{"formula": "amorphous InGaZnO₄ with a surface OH density of 6.9 nm⁻²", "case": "O atom (bonded to H and C, and to Ga of the surface; donating an H bond to O) of intact adsorbed EtOH, adsorbed at an areal density of 0.86/nm²", "xc": "HSE06 ΔSCF on r2SCAN+rVV10 geometries", "remark": "not checked against measurements; one small patch, and a learned potential made the glass; the surface is metastable, as it has a lower form", "core-level O 1s binding-energy shift (relative to O bonded to H and C in gaseous EtOH) [eV]": -1.22}